BLYP+D3 run on SiP [R-3m], +1% biaxial strain in the (0001) plane finished: E(ε) − E(0) = 2.447 meV per atom, average in-plane normal stress (+ tensile, − compressive) = 1.750 GPa
r²SCAN run on NiAs-type PdTe, uniaxially strained by -2.25% along [0001], zero transverse strain (remark: without LO-TO splitting) finished: highest-frequency Γ mode without LO–TO splitting = 190 cm^-1
HSE run on Na4InI5 [Immm, orthorhombic] finished: crystallographic density Dx = 3.843 g/cm3, mean NN distance = 3.248 Å, lattice parameter a = 4.635 Å, cell length b = 6.681 Å, c = 23.48 Å, average In-site bond length (6 nearest neighbors) = 3.427 Å
GGA-PBEsol run on GaAl2As2Sb [Pm, monoclinic] finished: longitudinal acoustic velocity (polycrystalline average) = 5.056 km/s, aggregate shear-wave velocity VS = 2.870 km/s, ΘD (elastic) = 326.4 K